DFT results

With r2SCAN+rVV10, we obtain for a free-standing (111) film of 5 cation layers cut from polar orthorhombic (Pca21) Hf0.5Zr0.5O2 (polar axis c, Hf and Zr in alternate planes, with 4 H2O taken up on each face per 45 Å² cell) (remark: the same calculation in HSE06 missed its lab check; some molecules are loosely bound and turn easily; sensitive to the arrangement of H; the k-mesh can miss a band edge) a bulk-referenced IP on the positive side of the polarization of 5.15 eV and an ionisation potential from the bulk valence band maximum at the negatively polarised face of 6.60 eV.